First-principles data

At the DFT-PBEsol level, Sr4BaO5 [I4/mmm] shows a minimum optical phonon frequency ω_min at the Γ point (imaginary modes negative) of 63.35 cm⁻¹, an average ε_∞ of 3.960, a polarization-averaged long-wavelength refractive index of 1.990 and a Δn (n_e − n_o) of -0.004. According to mBEEF, Cd7MgS8 [P3m1] has an electron effective mass m* of 0.20 m_0. At the PET-OMat-S (machine-learned potential) level, SnPbK2P2 [P3m1] shows a bulk modulus K of 23 GPa. At the DFT-HSE06 level, InTlThF6 [P-6] (biaxially strained by -1.5% in the (0001) plane) shows a computed minimum direct band gap of 3.405 eV, an energy difference ΔE with respect to the unstrained lattice of 2.255 meV atom⁻¹ and a mean in-plane stress σ_∥ (positive = tensile) of -1.393 GPa. According to PET-OMAD-S (machine-learned potential), YNa2RbCl6 [R3] (remark: without LO-TO splitting) has a maximum zone-center phonon frequency (no LO-TO splitting) of 260 cm⁻¹. At the DFT-r2SCAN level, In2LiSbTe2 [I-4m2] (biaxially strained by +0.75% in the (110) plane) shows an atomic volume of 34.2 Å^3/atom. According to DFT-r2SCAN, GaSrB2O6 [R-3] (+1% equibiaxial strain in (0001), other strain components zero) has a DOS near E_F (about ±0.2 eV) of 0.746 states/eV per atom, an energy difference ΔE with respect to the unstrained lattice of 2.348 meV atom⁻¹ and a mean in-plane stress σ_∥ (positive = tensile) of 3.048 GPa. At the r2SCAN+SOC level, Al2ZnCuY [I4mm] shows a DOS near E_F (about ±0.2 eV) of 0.347 states/eV per atom.